Calculated properties

DFT (r2SCAN) predicts that tetragonal Ta2Zr5 (space group I4/mmm, tetragonal) (remark: without LO-TO splitting) has a maximum zone-center phonon frequency (no LO-TO splitting) of 178 1/cm.
HSE12s gives tetragonal MgPd3 (space group I4/mmm, tetragonal) a calculated band gap of 0.00 eV.
N12 predicts that rhombohedral CoRuSi3V (space group R3m, rhombohedral) (+2% biaxial strain in the (0001) plane) has an average DOS within approximately ±0.2 eV of the Fermi level of 0.781 states/eV per atom, an E_strain of -0.099 meV/atom and a mean biaxial stress (tension positive) of -3.623 GPa.
PET-MAD-S 1.6 (machine-learned potential) predicts that YAg2Ga2 (space group I4/mmm) has an average volume per atom of 19.3 Å3/atom.
rVV10 predicts that VTe2 (space group P-3m1) (+1.2% shear strain between [1-100] and [0001]) (remark: without LO-TO splitting) has a maximum zone-center phonon frequency (no LO-TO splitting) of 248 1/cm.
LDA+U gives GdInO3 (space group R-3c) a largest atomic spin magnetic moment of 6.866 μB.
PBE0 gives cubic AlAuTi (space group F-43m, cubic) a calculated smallest direct gap of 2.211 eV.
mBEEF predicts that SrMgZn2HF7 (space group Amm2) has a hole effective mass mh* harmonically averaged over directions of 1.796 mₑ.
SCAN predicts that trigonal In3Rh2 (space group P-3m1, trigonal) has an average DOS within approximately ±0.2 eV of the Fermi level of 0.623 states/eV per atom.
BLYP gives trigonal Cs2La2SSe3 (space group P3m1, trigonal) (+1.5% biaxial strain in the (0001) plane) a calculated band gap of 2.42 eV.
N12-SX predicts that tetragonal AsCaCs (space group P4/nmm, tetragonal) has a calculated smallest direct gap of 2.364 eV.
hybrid DFT (HSE06) predicts that tetragonal BCaN2Na (space group I-4m2, tetragonal) has a calculated band gap of 3.01 eV.
GW (G0W0@PBEsol) gives wurtzite CdSe a calculated band gap of 1.22 eV. Measurements on it find a band gap of 1.7 eV (300 K).
DFT-PBEsol predicts that Pb4PBiO (space group I4mm) (on the lattice of Ba4PBiO) has a lowest zone-centre optic mode frequency (negative when imaginary) of -103.1 1/cm.
PET-MAD-S 1.6 (machine-learned potential) gives monoclinic CdPbSe4Sn2 (space group C2/m, monoclinic) a Hill-averaged shear modulus GH of 21.41 GPa, a VRH-averaged elastic modulus E of 55.61 GPa, a Poisson's ratio (Voigt–Reuss–Hill average) of 0.299, a polycrystalline longitudinal sound velocity of 3.329 km/s, a polycrystalline transverse sound velocity of 1.783 km/s and a Debye temperature derived from elastic moduli of 197.8 K.
HSE06+BSE gives zinc-blende BeSe (space group F-43m) a refractive index n at 589 nm with electron-hole interaction of 2.581.